Fr₄Pd₂SbAs (Amm2, orthorhombic); r2SCAN-L (remark: doubtful: it includes the strain energy of another functional's geometry); alloy formation enthalpy from the Amm2 parent compounds Fr₂PdAs and Fr₂PdSb 15.43 meV atom⁻¹